We ran DFT (PBEsol) on YZr2Al [P4/mmm] (remark: doubtful) and found that its mean Fermi velocity ⟨v_F⟩ is 2.309 10⁵ m/s.

When rutile-type RuO2 (ε_biax = +3% in the (110) plane) is calculated with MS1, the near-Fermi-level density of states (DOS, window half-width ≈ 0.2 eV) is 0.424 states/eV per atom, the E(ε) − E(0) is 35.67 meV/atom and the ⟨σ_∥⟩ (tension positive) is 17.68 GPa.

We ran PET-MAD-S 1.6 (machine-learned potential) on ordered InP0.5Sb0.5 [R3m] and found that its wavenumber of the lowest-lying optical phonon at the Brillouin zone centre (negative if imaginary) is 30.37 cm^-1.

When Ti4In2CO [P-3m1] is calculated with r2SCAN meta-GGA, the lattice constant a is 3.102 angstrom, the cell length c is 14.07 angstrom, the crystallographic density D_x is 6.363 g/cm³ and the mean nearest-neighbor separation is 2.329 angstrom.

We ran rMS-RPBEl on La2CuOsSi6 [Amm2] (remark: doubtful: it includes the strain energy of another functional's geometry) and found that its formation energy per atom is -0.5 eV atom⁻¹.

We ran vdW-DF-cx on LuYTa2O8 [P2] and found that its conduction-band effective mass is 1.81 m0.

When purple plague (AuAl2) [Fm-3m] (-1% biaxial strain in the (111) plane) is calculated with HSEsol+SOC, the calculated E_g is 0.0 eV. When unstrained AuAl2 (Fm-3m) is measured, the band gap is 0 eV (a metal, no gap).

When ordered AlP0.75As0.25 [Amm2] is calculated with PET-MAD-S 1.6 (machine-learned potential), the formation energy per atom is -0.7 eV atom⁻¹.

We ran DFT (PBEsol) on ordered Mg0.2Zn0.8O [R3m] and found that its compression modulus is 140 GPa.

When ordered W0.5Mo0.5Ru [I4/mmm] is calculated with DFT (PBEsol), the wavenumber of the lowest-lying optical phonon at the Brillouin zone centre (negative if imaginary) is 130.0 cm^-1, the basal-plane resistivity due to electron-phonon scattering at 300 K is 12.59 micro-ohm cm, the phonon-induced electrical resistivity in the c direction at 300 K is 15.07 micro-ohm cm, the electron-phonon coupling constant λ is 0.911 and the electron mean free path (EMFP) at 300 K is 4.121 nm.

We ran PET-OMat-S (machine-learned potential) on Ti4C5 [I4/m] (at the lattice parameters of Ti4N5) (remark: without LO-TO splitting) and found that its top zone-centre optical mode is 614 cm^-1.

We ran PET-OMAD-S (machine-learned potential) on NbIrAl2 [P4/mmm] (remark: without LO-TO splitting) and found that its top zone-centre optical mode is 391 cm^-1.

When InGaSb [P6_3/mmc] is calculated with TM, the near-Fermi-level density of states (DOS, window half-width ≈ 0.4 eV) is 0.356 states/eV per atom.

We ran PBEsol+D3 on ordered In0.5Al0.5P0.5As0.5 [R3m] (ε_biax = +0.5% in the (0001) plane) and found that its calculated E_g is 1.1 eV.

When NbS [I41md] is calculated with r2SCAN meta-GGA, the product of resistivity and electron mean free path in the ab plane is 9.763 10⁻¹⁶ Ω m² and the (ρλ)_c is 16.99 10⁻¹⁶ Ω m².

We ran SevenNet-0 (machine-learned potential) on Al2B [P-3m1] (remark: without LO-TO splitting) and found that its top zone-centre optical mode is 612 cm^-1.

When FeNi4 [Immm] is calculated with HSE06 hybrid DFT, the calculated E_g is 0.0 eV.

When MnIn [P4/mmm] is calculated with TM, the magnetic moment is 1.4 μB per atom.

We ran OFR2 on HfFe5 [F-43m] (remark: doubtful: it includes the strain energy of another functional's geometry) and found that its formation energy per atom is -0.1 eV atom⁻¹.

When MgLaYAl [F-43m] is calculated with PET-OMAD-S (machine-learned potential), the compression modulus is 47 GPa.

When CaLaAsS [R3m] is calculated with r2SCAN meta-GGA, the volume is 27 A^3/atom.

We ran DFT (PBEsol) on SrPbSO6 [P312] and found that its volume is 13 A^3/atom.

When FrCs2I3Cl6 [C2/m] is calculated with HSE06 hybrid DFT, the calculated E_g (direct) is 3.369 eV.

We ran GW (G0W0@r2SCAN) on CaO2 [C2/c] and found that its calculated E_g is 6.3 eV.